Q: What does DFT-r2SCAN give for a neutral Pt vacancy (site 3 of 5) in AgMg3Pt12 in P4/mmm, #123 (32-atom supercell)?
A: The mean density of states in a window of roughly ±0.4 eV centred on EF is 0.729 states/eV per atom.